Computed values

Task: estimate the PET-OMat-S (machine-learned potential) result for Ag2Al [Pmmn] (under biaxial strain of -1% in the (001) plane).
Answer: strain energy E_s 1.145 meV atom⁻¹ and average in-plane stress (tensile positive) -1.059 GPa

Task: estimate the PET-OMAD-S (machine-learned potential) result for ordered CdS0.8Se0.2 [R3m] (under biaxial strain of -0.5% in the (0001) plane).
Answer: strain energy E_s 0.396 meV atom⁻¹ and average in-plane stress (tensile positive) -0.486 GPa

Q: What does PET-OMAD-S (machine-learned potential) give for In3Ga3P2As4 [P3m1] (under biaxial strain of +2.4% in the (11-20) plane)?
A: The strain energy E_s is 10.57 meV atom⁻¹ and the average in-plane stress (tensile positive) is 2.815 GPa.

Task: estimate the PET-OMat-S (machine-learned potential) result for PtCu [C2] (under biaxial strain of -1.2% in the (100) plane).
Answer: strain energy E_s 4.183 meV atom⁻¹ and average in-plane stress (tensile positive) -4.142 GPa

Q: What does PET-OMat-S (machine-learned potential) give for Ru6Cu2IrCo6 [Cm] (-0.8% axial strain in the [001] direction) (remark: not the ground state)?
A: The strain energy E_s is 0.879 meV atom⁻¹ and the stress along the uniaxial loading direction (positive for tension) is -2.792 GPa.

Task: estimate the SevenNet-0 (machine-learned potential) result for CaMn2O5 [Pmmn] (+3% strain along the [001] axis, no transverse cell relaxation).
Answer: strain energy E_s 3.533 meV atom⁻¹ and stress along the uniaxial loading direction (positive for tension) 3.148 GPa

Task: estimate the MACE-MPA-0 (machine-learned potential) result for Al4SnGeTe2 [I-4] (-1.2% uniaxial strain along [110]).
Answer: strain energy E_s 0.753 meV atom⁻¹ and stress along the uniaxial loading direction (positive for tension) -0.699 GPa

Q: What does HSE06+D3 give for C4H8N2O2Se [P-1] (under biaxial strain of +0.5% in the (010) plane) (remark: doubtful: the result may have an error that comes from the set-up or the analysis)?
A: The strain energy E_s is -0.107 meV atom⁻¹.